First-principles data

[ωB97M-V with measured sublimation enthalpies] the reaction Rh(Me-amd)(CO)2(g) + 5/2 O3(g) → Rh(s) + 2 HCN(g) + 3 CO(g) + 5/2 O2(g) + CH4(g) + 3/2 H2O(g), Me-amd: N,N'-dimethylacetamidinate (remark: this method missed its lab check): change in enthalpy on reaction, ΔH, at 298 K = -7.78 eV